Zn3O2Se [P21] was studied in r²SCAN+rVV10, where its E_f equals -1.34 eV atom⁻¹. Within HSE06, Bi3O2S2F [I4mm, no. 107] is found to have a theoretical Eg^dir of 1.16 eV. Within r2SCAN, LuMoGe [Pnma, no. 62] is found to have a D_calc of 10.19 g/cm^3, a formation energy ΔEcp relative to the most competing phases of 43 meV atom⁻¹, a cohesion energy of 5.17 eV atom⁻¹ and an electronic DOS g(EF) of 0.53 per eV per atom. Within r2SCAN, Ti5VCrBi [Amm2, no. 38] is found to have a D_calc of 6.54 g/cm^3, a formation energy ΔEcp relative to the most competing phases of 70 meV atom⁻¹, a cohesion energy of 4.26 eV atom⁻¹ and an electronic DOS g(EF) of 0.66 per eV per atom.